DFT results

crystal & system & theory & remark & result \\
\hline
dissociative electron ionization of gaseous Co(allyl) to the allyl cation, a neutral cobalt atom and 2 electrons & - & r2SCAN-D4//ωB97X-D3(BJ) & not checked against measurements & thermodynamic energy threshold E$_{thr}$ at 0 K 10.13 eV \\
bare Cu(111) & reaction [C2F3O2]* + Ru(tmm)(CO)3 → [C2F3O2]Ru(tmm)(CO)2* + CO (Ru(tmm)(CO)3 = tricarbonyl(trimethylenemethane)ruthenium) at a full inhibitor layer of CF3COOH (bound by CF3COOH → C2O2F3* + ½ H2; 6.1 per nm²), less one molecule per cell,, 1.48 nm² cell, gas at 10 Pa & transition-state theory on rev-vdW-DF2//r2SCAN+rVV10 & not checked against measurements; no saddle was found; the products lie above the transition state; with estimated vibrations & log10(net TOF / s⁻¹) at 150 °C, without competing reactions -24.1; log10(net TOF / s⁻¹) at 250 °C, without competing reactions -19.5; log10(net TOF / s⁻¹) at 350 °C, without competing reactions -16.4 \\